amorphous Si3N4 with 4.3×10¹⁴ cm⁻² NH2 and 4.3×10¹⁴ cm⁻² NH, H2 adsorbed on a full inhibitor layer of acetylacetone (enol) (bound by Hacac + NH2* → C5H7O2* + NH3; 3.4 per nm²), 1.16 nm² supercell, gas pressure 10 Pa | transition-state theory on r2SCAN+rVV10 (remark: this method missed its lab check on layers' densities and losses; one patch of a glass that a learned potential made; the slab has a lower form) | log10 of the equilibrium fractional coverage of the molecular (non-dissociated) precursor state at 250 °C, ignoring its reactions: -7.8
(111)-oriented TiN terminated by a full monolayer of fluorine instead of the next plane of nitrogen, MoF6 adsorbed, 0.93 nm² supercell, gas pressure 10 Pa | transition-state theory on rev-vdW-DF2//r2SCAN+rVV10 (remark: not checked against measurements; includes a rearrangement of the surface) | log10 of the equilibrium fractional coverage of the molecular (non-dissociated) precursor state at 250 °C, ignoring its reactions: -0.2
amorphous Si2N2O (1.7 NH2/nm², 3.4 OH/nm², 3.4 NH/nm²), tetrakis(ethylmethylamido)hafnium adsorbed, 1.18 nm² supercell, gas pressure 10 Pa | transition-state theory on ωB97M-V//r2SCAN+rVV10 (remark: not checked against measurements; crowded by its periodic images; one patch of a glass that a learned potential made; the slab has a lower form) | log10 of the equilibrium fractional coverage of the molecular (non-dissociated) precursor state at 250 °C, ignoring its reactions: -5.8
a-SiO2 in the dried state (surface concentration of free OH: 1.4/nm²) with Si sites that are strained and exposed, tricarbonyl(trimethylenemethane)ruthenium adsorbed on a full inhibitor layer of aniline (bound by aniline → C6H6N* + H*; 1.4 per nm²), less one molecule per cell,, 1.45 nm² supercell, gas pressure 10 Pa | transition-state theory on r2SCAN+rVV10 (remark: not checked against measurements; one patch of a glass that a learned potential made; the slab has a lower form; with estimated vibrations) | log10 of the equilibrium fractional coverage of the molecular (non-dissociated) precursor state at 250 °C, ignoring its reactions: -8.1
a-TiO2 (4.1 OH/nm²), H2O adsorbed on a full inhibitor layer of acetylacetone (enol) (bound by Hacac + OH* → C5H7O2* + H2O; 2.0 per nm²), 1.46 nm² supercell, gas pressure 10 Pa | transition-state theory on ωB97M-V//r2SCAN+rVV10 (remark: r2SCAN+rVV10 missed its lab check on layers' densities and losses; one patch of a glass that a learned potential made) | log10 of the equilibrium fractional coverage of the molecular (non-dissociated) precursor state at 250 °C, ignoring its reactions: -6.1
bare amorphous HfO2, RuO4 adsorbed, 1.19 nm² cell, gas at 10 Pa | transition-state theory on optB88-vdW//r2SCAN+rVV10 (remark: not checked against measurements; one patch of a glass that a learned potential made) | log10 of the equilibrium fractional coverage of the molecular (non-dissociated) precursor state at 250 °C, ignoring its reactions: -1.1
clean Ru(0001), methoxo(methyl)bis(methylcyclopentadienyl)hafnium adsorbed on a full inhibitor layer of pyridine (bound by pyridine → pyridine*; 2.5 per nm²), 1.57 nm² supercell, gas pressure 10 Pa | transition-state theory on rev-vdW-DF2//r2SCAN+rVV10 (remark: not checked against measurements; with estimated vibrations) | log10 of the equilibrium fractional coverage of the molecular (non-dissociated) precursor state at 250 °C, ignoring its reactions: -8.5
bare Mo(110), ethanethiol adsorbed, 1.12 nm² cell, gas at 10 Pa | transition-state theory on rev-vdW-DF2//r2SCAN+rVV10 (remark: this method missed its lab check on desorption) | log10 of the equilibrium fractional coverage of the molecular (non-dissociated) precursor state at 250 °C, ignoring its reactions: 0.0
clean W(110), dicarbonyl(methylcyclopentadienyl)(nitrosyl)molybdenum adsorbed on a full inhibitor layer of (dimethylamino)trimethylsilane (bound by SiMe3(NMe2) → SiC5H14N* + ½ H2; 2.0 per nm²), 1.48 nm² supercell, gas pressure 10 Pa | transition-state theory on r2SCAN+rVV10 (remark: not checked against measurements; with estimated vibrations) | log10 of the equilibrium fractional coverage of the molecular (non-dissociated) precursor state at 250 °C, ignoring its reactions: -9.2
non-crystalline RuO2 skin on Ru(0001) carrying 3.8 OH groups per nm² (native oxide of ruthenium, modelled), tricarbonyl(trimethylenemethane)ruthenium adsorbed, 1.57 nm² supercell, gas pressure 10 Pa | transition-state theory on rev-vdW-DF2//r2SCAN+rVV10 (remark: not checked against measurements; includes a change of the surface's moments; its electronic state is in doubt; one patch of a glass that a learned potential made; the adsorbed molecule has a nearly broken bond) | log10 of the equilibrium fractional coverage of the molecular (non-dissociated) precursor state at 250 °C, ignoring its reactions: -10.6
a-Al2O3 (7.2 OH/nm²), Mo(CO)6 adsorbed on a full inhibitor layer of isopropanol (bound by iPrOH + OH* → C3H7O* + H2O; 3.6 per nm²), 1.11 nm² supercell, gas pressure 10 Pa | transition-state theory on ωB97M-V//r2SCAN+rVV10 (remark: not checked against measurements; one patch of a glass that a learned potential made; the slab has a lower form; with estimated vibrations) | log10 of the equilibrium fractional coverage of the molecular (non-dissociated) precursor state at 250 °C, ignoring its reactions: -7.7
amorphous MoO3 with 4.1 OH/nm² (model of the native oxide on Mo), 3-hexyne adsorbed, 1.46 nm² supercell, gas pressure 10 Pa | transition-state theory on rev-vdW-DF2//r2SCAN+rVV10 (remark: not checked against measurements; one patch of a glass that a learned potential made) | log10 of the equilibrium fractional coverage of the molecular (non-dissociated) precursor state at 250 °C, ignoring its reactions: -8.6
Cu2O(100) with 5.6 bridging OH per 100 Å² (model for the native oxide on copper), (ethylcyclopentadienyl)(pyrrolyl)ruthenium adsorbed, 1.43 nm² supercell, gas pressure 10 Pa | transition-state theory on HSE06-D3(BJ)//r2SCAN+rVV10 (remark: not checked against measurements) | log10 of the equilibrium fractional coverage of the molecular (non-dissociated) precursor state at 250 °C, ignoring its reactions: -2.5
native oxide of tungsten, modeled as amorphous WO3 with 4.1 OH per nm², tricarbonyl(trimethylenemethane)ruthenium adsorbed on a full inhibitor layer of (dimethylamino)trimethylsilane (bound by SiMe3(NMe2) + H* → SiC3H9* + C2H7N; 2.7 per nm²), 1.46 nm² supercell, gas pressure 10 Pa | transition-state theory on HSE06-D3(BJ)//r2SCAN+rVV10 (remark: not checked against measurements; one patch of a glass that a learned potential made; with estimated vibrations) | log10 of the equilibrium fractional coverage of the molecular (non-dissociated) precursor state at 250 °C, ignoring its reactions: -9.5
hydroxylated monoclinic ZrO2 (-111) surface with a bridging OH density of 4.5 nm⁻², MoO2Cl2 adsorbed on a full inhibitor layer of aniline (bound by aniline + OH* → C6H6N* + H2O; 2.3 per nm²), 1.33 nm² supercell, gas pressure 10 Pa | transition-state theory on r2SCAN+rVV10 (remark: not checked against measurements; with estimated vibrations) | log10 of the equilibrium fractional coverage of the molecular (non-dissociated) precursor state at 400 °C, ignoring its reactions: 0.0
bare C54-TiSi2(001), HfCl4 adsorbed on a full inhibitor layer of trimethoxy(propyl)silane (bound by Si(nPr)(OMe)3 → SiC5H13O2* + CH3O*; 1.3 per nm²), 1.57 nm² cell, gas at 10 Pa | transition-state theory on rev-vdW-DF2//r2SCAN+rVV10 (remark: not checked against measurements; the slab has a lower form; with estimated vibrations) | log10 of the equilibrium fractional coverage of the molecular (non-dissociated) precursor state at 250 °C, ignoring its reactions: -3.0